Computed values

Formula, Theory, Remark, Transition-state energy relative to the separately adsorbed reactants [eV]
cyclo[CH(O)CH2CH2CHCHCH2CH2CH](ads) + O(ads) → cyclo[CCH2CH2CH(O)CHCH2CH2CH](ads) + OH(ads) on Rh(111), rev-vdW-DF2, this method missed its lab check, 1.07